Computed values

Compound & Symmetry & Case & Functional & Remark & Result \\
\hline
LiAlGe & F-43m & Ge vacancy, in the growth that favours it most & r2SCAN with HSE06 band edges & further charges may be stable & formation energy (charge +2, Fermi level at VBM) 2.61 eV; formation energy (charge +1, Fermi level at VBM) 2.46 eV; formation energy (charge 0, Fermi level at VBM) 2.67 eV \\
zinc-blende aluminum arsenide & F4̄3m & hydrogen interstitial neighboring a hydrogen interstitial & HSE06 & - & net spin moment at charge 0 0 Bohr magnetons \\